First-principles data

DFT (PBEsol) gives orthorhombic Mn-Fe-Co compound MnFe3Co3 (space group Fmm2) ([010] axis strained by +2.4%, remaining dimensions unchanged) a magnetic moment of 2.0 μB per atom.
DFT (PBEsol) predicts that tetragonal Mn-Pt compound Mn3Pt (space group P-4m2) ([100] axis strained by +1.6%, remaining dimensions unchanged) has a magnetic moment of 0.0 μB per atom.
LAK gives monoclinic titanium hafnium oxide Ti2Hf2O7 (space group C2/m) (cell parameters taken from Lu2Hf2O7) a magnetic moment of 0.2 μB per atom.
HSE06 hybrid DFT predicts that orthorhombic cesium rubidium nickel iodide CsRbNiI5 (space group Imm2) has a magnetic moment of 0.1 μB per atom.
HSE06 hybrid DFT predicts that tetragonal lanthanum rhodium iron phosphide La2Rh4FeP3 (space group P-4m2) has a magnetic moment of 0.3 μB per atom.
r2SCAN meta-GGA gives Cu2MnSiS3Se (space group Cm) (on the lattice of Cu2CdSiS3Se) a magnetic moment of 0.6 μB per atom.
PBEsol+SOC predicts that KNdO2 (space group R-3m) (+1% biaxial strain in the (10-10) plane) has a magnetic moment of 0.7 μB per atom.
r2SCAN meta-GGA predicts that orthorhombic cerium iron germanide Ce2FeGe4 (space group Amm2) (-1% axial strain in the [100] direction) has a magnetic moment of 0.3 μB per atom.
r2SCAN meta-GGA predicts that orthorhombic Ir-Co compound Ir3Co2 (space group Cmmm) has a magnetic moment of 0.9 μB per atom.
HSE06 hybrid DFT predicts that tetragonal lanthanum manganese germanide LaMnGe (space group P4/nmm) (+1% axial strain in the [001] direction) has a magnetic moment of 1.3 μB per atom.
DFT (PBEsol) predicts that hexagonal Mn6Ge2P (space group P-62m) (ferromagnetically ordered) has a magnetic moment of 1.0 μB per atom.
DFT-LDA predicts that monoclinic FeSCl (space group C2/m) has a magnetic moment of 0.4 μB per atom.
DFT-LDA predicts that MnRh (space group Pm-3m) (spins up-up-down) has a magnetic moment of 0.7 μB per atom.
DFT (PBEsol) gives Hf2CoPd9 (space group P4/mmm) a magnetic moment of 0.2 μB per atom.
DFT (PBEsol) gives triclinic manganese zinc tungsten oxide MnZn2WO6 (space group P1) (↑↑↓) a magnetic moment of 0.2 μB per atom.
rev-vdW-DF2 predicts that VMoS2Se2 (space group R3m) (-2.4% biaxial strain in the (0001) plane) has a magnetic moment of 0.1 μB per atom.
r2SCAN meta-GGA gives monoclinic Co-Cu-Ni compound Co2Cu5Ni5 (space group C2/m) a magnetic moment of 0.5 μB per atom.
DFT (PBEsol) predicts that triclinic Mn-Au-Ag compound MnAu2Ag6 (space group P-1) (-2% axial strain in the [100] direction) has a magnetic moment of 0.5 μB per atom.
r2SCAN meta-GGA gives orthorhombic Mn-Fe-Pt-Ni compound Mn2Fe3Pt2Ni (space group Pmm2) (under 6 GPa pressure) (remark: not the ground state) a magnetic moment of 2.3 μB per atom.
DFT-LDA gives tetragonal Fe-Co-Pd compound FeCoPd6 (space group P4/mmm) (under 5 GPa pressure) a magnetic moment of 0.9 μB per atom.
DFT (PBEsol) predicts that tetragonal Pt-Mn-Fe compound Pt4Mn3Fe (space group I4/mmm) (cell parameters taken from Ni4Mn3Fe) has a magnetic moment of 1.2 μB per atom.
DFT (PBEsol) predicts that tetragonal Zr-Fe-In compound ZrFe2In5 (space group I4/mmm) has a magnetic moment of 0.5 μB per atom.
PBEsol+U gives rhombohedral manganese oxide MnO (space group R-3m) ((0001) plane strained biaxially by -1.2%) a magnetic moment of 0.0 μB per atom.
DFT (PBEsol) predicts that tetragonal Ti-Ta-Fe compound TiTa4Fe5 (space group P4/mmm) has a magnetic moment of 0.3 μB per atom.